Ni5S5O3 in Cm, monoclinic / DFT (r2SCAN) / formation energy per atom: -0.49 eV/atom
LaCoN3 in P-1, triclinic, (100) slab, slab thickness = 8.1 Å / DFT (r2SCAN) / electron affinity (EA): 2.27 eV
NbV4W5 in P4/mmm, tetragonal, (110) slab, slab thickness = 6.5 Å / DFT (r2SCAN) / surface energy σ: 3.14 J m-2
V2NAs in P63/mmc, (11-20) surface, 4.6 Å film / DFT (r2SCAN) / surface energy σ: 1.53 J m-2
Sc4AsSe4 in I4/m, tetragonal, (110) slab, slab thickness = 12.0 Å / vdW-DF-cx / N(E) within ~0.2 eV of EF: 0.301 states/eV per atom
MnTa2F12, neutral vacancy on the F sublattice (site 6 of 6) in a sheet, calculated in a cell of 30 atoms / DFT-PBEsol (remark: doubtful) / calculated largest Eg near the Fermi energy: 1.579 eV
CoPt in P-3m1, trigonal / DFT-PBEsol / longitudinal acoustic velocity (polycrystalline average): 4.863 km/s / transverse elastic wave velocity in the polycrystal: 2.399 km/s / Debye temperature (elastic): 340.2 K
Tl2HgSnSe4 in I-42m, tetragonal, Te incorporated on the Se sublattice, x_Te = 6.25% / hybrid DFT (HSE06) (remark: doubtful: the cells may differ in a second way, such as a distortion that only some of them made, so their differences needn't come from the stated change) / lattice parameter a: 8.337 angstrom / cell parameter along the c axis: 6.988 angstrom / average nearest-neighbor distance at the 2-coordinate dopant site: 2.766 angstrom / volume change per atom: 3.404 %
BeIn2GeN4 in I-42m, tetragonal / DFT (r2SCAN) / electron effective mass: 0.15 m₀
In2AlAs3 in P63mc, hexagonal, (10-10) slab, slab thickness = 3.6 Å / hybrid DFT (HSE06) / electron affinity (EA): 3.28 eV
Ga3AlP2As2 in Amm2, orthorhombic, Mg incorporated on the Al sublattice, 1 out of 4 / hybrid DFT (HSE06) / calculated largest Eg near the Fermi energy: 1.760 eV / calculated E_gap (HOMO-LUMO): 0.000 eV
GaAlSeS in P-3m1, trigonal, 2D form, 1L / DFT (LDA) / energy of cleavage: 0.15 J m-2
ScAgTe2O8 in Cmmm, orthorhombic, (010) slab, slab thickness = 10.7 Å / DFT (r2SCAN) / valence band maximum below the vacuum level: 5.83 eV
KTiF2Cl2 in P4/mmm, tetragonal, Na incorporated on the K sublattice, 1 out of 4 / vdW-DF-C09 / N(E) within ~0.4 eV of EF: 0.407 states/eV per atom / spin polarization P close to the Fermi level: 96.40 % / total magnetization of the cell: 3.994 μ_B / largest atomic spin magnetic moment: 0.912 μ_B
Pt2AuAg8 in C2/m, monoclinic, (100) slab, slab thickness = 14.0 Å / DFT-PBEsol / surface energy σ: 1.76 J m-2
La2AgCu3Al4 in P-4m2, tetragonal, neutral La on the Cu site (4-fold site), calculated in a cell of 30 atoms / r2SCAN+SOC / N(E) within ~0.4 eV of EF: 0.493 states/eV per atom
AuCuIn in I4mm / SCAN / N(E) within ~0.2 eV of EF: 0.275 states/eV per atom / avg. Fermi velocity vF: 11.78 10⁵ m/s
TaRu2 in I41/amd, tetragonal / r2SCAN+SOC / calculated Eg: 0.00 eV
ZrO2 in P42/nmc / mBJ / calculated largest Eg near the Fermi energy: 5.006 eV / calculated E_gap (HOMO-LUMO): 5.006 eV [experiment: band gap 5.8 eV (tetragonal)]
TaNb4VN6 in R3, neutral Nb vacancy (site 2 of 2), 48-atom cell, from the pure elements / DFT-PBEsol / ΔEf: 2.47 eV
In2Ga2BAs5 in Cm, monoclinic, (010) slab, slab thickness = 4.0 Å / DFT (r2SCAN) / surface energy σ: 0.43 J m-2
Ba3Mg2As4 in C2/m, monoclinic, (010) slab, slab thickness = 4.5 Å / HSEsol / calculated direct gap Eg,dir: 1.047 eV
Cs2Pb2STe2 in C2/m, monoclinic, (010) slab, slab thickness = 13.1 Å / GAM / electron affinity (EA): 2.16 eV
CaMgSbI, Bi incorporated on the Ca sublattice in a sheet, 1 out of 8 / PBEsol+D3(BJ) (remark: doubtful) / WF: 4.21 eV
Zr4Sn2CN in P-3m1, trigonal, (11-20) slab, slab thickness = 8.3 Å / hybrid DFT (HSE06) / WF: 3.42 eV
SnSi6C in Cm, monoclinic, (010) slab, slab thickness = 7.3 Å / hybrid DFT (HSE06) / calculated Eg: 0.28 eV
TaVN in Cm / DFT (r2SCAN) / N(E) within ~0.4 eV of EF: 0.495 states/eV per atom
Sr2SnGe2 in P4/mbm, tetragonal, neutral native Sr interstitial, calculated in a cell of 30 atoms / optB88-vdW (remark: doubtful: the cell's symmetry or starting geometry may have kept it from a lower structure) / N(E) within ~0.4 eV of EF: 0.389 states/eV per atom
CaCuSn in P-62m, (10-10) surface, 6.4 Å film / DFT (r2SCAN) / N(E) within ~0.2 eV of EF: 0.605 states/eV per atom
GeSi2 in Fmmm, neutral Ge vacancy (next to 4 Si), 60-atom cell / DFT-PBEsol / largest displacement magnitude among host-lattice atoms: 1.486 angstrom
Al2B5N7 in C2, monoclinic / DFT-PBEsol / mean electronic dielectric constant ε∞: 4.776 / polarization-averaged long-wavelength refractive index: 2.186
TiMnIrSn in F-43m, cubic / PET-OMat-S (machine-learned potential) / G_Hill: 98.91 GPa / Hill-averaged Young's modulus: 255.8 GPa / c11: 329.9 GPa / c12: 144.4 GPa / c44: 103.2 GPa / Poisson's ratio νH in the Hill approximation: 0.293